Simulation summary

ordered Mg0.2Cd0.8Te [R3m], Sb substituting for Te (site 4 of 5), 1 in every 20 substituted by DFT (PBEsol) (remark: doubtful: the moment doesn't fit the electron count, so bands are partly filled on this k-mesh) → total magnetic moment per cell 0.555 μB, maximum site-projected spin moment 0.126 μB
zinc blende beryllium sulfide [F-43m], Bi substituting for S, 1 in every 27 substituted by DFT (PBEsol) (remark: doubtful: the moment doesn't fit the electron count, so bands are partly filled on this k-mesh) → total magnetic moment per cell 0.778 μB, maximum site-projected spin moment 0.134 μB
Na2TiTeO6 [R-3], neutral Ti-on-Te antisite, 40-atom cell by DD-RSH-CAM (remark: doubtful) → total magnetic moment per cell 2 μB
Sr4AuN2I [R-3m], Se substituting for I, 1 in every 4 substituted by DFT (PBEsol) (remark: doubtful: the moment doesn't fit the electron count, so bands are partly filled on this k-mesh) → total magnetic moment per cell 0.884 μB, maximum site-projected spin moment 0.184 μB
cubic CaSiO3 perovskite [Pm-3m], Ti substituting for Ca, 1 in 8 by mBEEF → total magnetic moment per cell 2 μB, maximum site-projected spin moment 1.724 μB
NaCl-type cadmium sulfide, Sb substituting for Cd, dopant: Sb, 25% by DFT-LDA (remark: doubtful) → total magnetic moment per cell 0.102 μB, maximum site-projected spin moment 0.059 μB
MoSTe [P63mc], N substituting for S, 1 in every 8 substituted by r2SCAN+D3(BJ) (remark: doubtful: the moment doesn't fit the electron count, so bands are partly filled on this k-mesh) → total magnetic moment per cell 0.558 μB, maximum site-projected spin moment 0.134 μB
alpha-MoO3 [Pnma], Mn substituting for Mo, 25% Mn by r2SCAN+rVV10 → total magnetic moment per cell 1 μB, maximum site-projected spin moment 0.854 μB
InTe (indium monotelluride) [I4/mcm], Er substituting for In (4-fold site), 1 in every 16 substituted by r2SCAN meta-GGA (remark: doubtful) → total magnetic moment per cell 2.808 μB, maximum site-projected spin moment 2.805 μB
PbTiO3 (lead titanate) [P21/m], Bi substituting for Pb, 1 in every 6 substituted by DFT (PBEsol) → total magnetic moment per cell 1 μB, maximum site-projected spin moment 0.123 μB
Al6C3N2 [R-3m], vanadium substituting for Al (next to 1 N), 1 in every 24 substituted by CAM-B3LYP (remark: doubtful: the moment doesn't fit the electron count, so bands are partly filled on this k-mesh) → total magnetic moment per cell 2.5 μB, maximum site-projected spin moment 1.782 μB
SrZrP2O8 [P-1], H substituting for O (site 7 of 8), 1 in every 32 substituted by DFT (PBEsol) → total magnetic moment per cell 1 μB, maximum site-projected spin moment 0.315 μB
TiGeO4 [Pmmm], N substituting for O (next to 3 Ge), dopant: N, 3.12% by vdW-DF-C09 → total magnetic moment per cell 1 μB, maximum site-projected spin moment 0.828 μB
MnHfAs2O8 [I-4m2], neutral O vacancy (3-fold site), 36-site supercell by mTASK (remark: not the ground state) → total magnetic moment per cell 15 μB, maximum site-projected spin moment 4.716 μB
LaCoN3 [C2/m], Fe substituting for Co, dopant: Fe, 12.5% by r2SCAN meta-GGA (remark: doubtful) → total magnetic moment per cell 1 μB, maximum site-projected spin moment 1.654 μB
Cs3ReO4 [I-42m], Ba substituting for Cs (site 1 of 2), 1 in every 12 substituted by TASK → total magnetic moment per cell 0.994 μB, maximum site-projected spin moment 0.443 μB
SeS2 [P1], Ga substituting for Se (site 1 of 2), 1 in 12 by PBEsol+D3(BJ) → total magnetic moment per cell 0.998 μB, maximum site-projected spin moment 0.172 μB
Ca2Nb2O7 (calcium pyroniobate) [Fd-3m], Cu substituting for Ca, 1 in every 8 substituted by r2SCAN meta-GGA → total magnetic moment per cell 1 μB, maximum site-projected spin moment 0.658 μB
cubic magnesium hexafluorozirconate, Nb substituting for Zr, 1 in every 4 substituted by r2SCAN meta-GGA → total magnetic moment per cell 1 μB
CuHgF5 [P-1], In substituting for Hg, 1 in 4 by v2-sregTM → total magnetic moment per cell 1.002 μB, maximum site-projected spin moment 1.053 μB
K3NaFe2O8 [P-3m1], Ru substituting for Fe, 1 in every 6 substituted by r2SCAN meta-GGA → total magnetic moment per cell 12 μB, maximum site-projected spin moment 1.347 μB
SrLaFeSnO6 [Pc], neutral Sn-on-Sr antisite, 40-site supercell by WC (remark: not the ground state) → total magnetic moment per cell 20 μB, maximum site-projected spin moment 4.015 μB
MgAg2SnSe4 [I-42m], Mn substituting for Ag, 1 in 10 by DFT (PBEsol) (remark: doubtful: the moment doesn't fit the electron count, so bands are partly filled on this k-mesh) → total magnetic moment per cell 4.346 μB, maximum site-projected spin moment 4.053 μB
CaTiF6 (calcium hexafluorotitanate) [Fm-3m], O substituting for F, 1 in every 24 substituted by DFT (PBEsol) → total magnetic moment per cell 1 μB, maximum site-projected spin moment 0.510 μB